Calculated properties

| formula | system | theory | remark | harmonic wavenumber [cm-1] |
|---|---|---|---|---|
| alpha-cristobalite SiO$_2$ (101) surface carrying 4.9 × 10¹⁴ single silanols/cm² | band of the Si-O stretch of OH bonded to Ga and Si (one mode per cell) at the reacting site before the step Ga-O-H* + HfCl4 → Ga-O-HfCl3* + HCl (earlier: GaMe3 binds at O-H and loses Me as CH4, then H2O replaces the grafted group's Me with OH, releasing CH4 (twice)), slab model with a cell area of 1.6 nm² | r2SCAN+rVV10 | such values missed their lab check in r2SCAN+rVV10 | 817 |